Computed values

| crystal | system | method | remark | log10 of the high-pressure-limit rate constant in s⁻¹ at 200 °C | log10 of the high-pressure-limit rate constant in s⁻¹ at 300 °C | log10 of the high-pressure-limit rate constant in s⁻¹ at 400 °C |
|---|---|---|---|---|---|---|
| gas-phase reaction GeH3(hmds) → GeH2 + SiMe3(NHSiMe3) | hmds: bis(trimethylsilyl)amido | transition-state theory on CCSD(T)//PBE0-D3(BJ) | not checked against measurements | -11.8 | -7.4 | -4.3 |
| gas-phase reaction In(nPr)Cl2 → InHCl2 + propene | - | transition-state theory on PBE0-D3(BJ) | not checked against measurements | -8.3 | -4.6 | -1.9 |
| gas-phase reaction Te(NEtMe)2 → TeH(NEtMe) + MeN=CHMe | - | transition-state theory on CCSD(T)//PBE0-D3(BJ) | not checked against measurements | -7.1 | -3.4 | -0.8 |
| the gas-phase reaction CrO2(OiPr)2 → CrO2(OH)(OiPr) + propene | - | transition-state theory on ωB97M-V//PBE0-D3(BJ) | not checked against measurements | -10.3 | -6.1 | -3.1 |